Simulation summary

With CCSD(T) with measured sublimation enthalpies, we obtain for the reaction Ru(CH3)Cp(CO)2(g) + 7 O2(g) → Ru(s) + 8 CO2(g) + 4 H2(g) a reaction enthalpy at 298 K of -30.59 eV.
Calculations on deposition of solid Mo from gaseous MoO₂Cl₂ and H₂ by MoO₂Cl₂ + 3 H₂ → Mo + 2 HCl + 2 H₂O, with all other species gaseous with ωB97M-V with measured sublimation enthalpies (remark: this method missed its lab check) yield a reaction enthalpy at 298 K of -1.22 eV.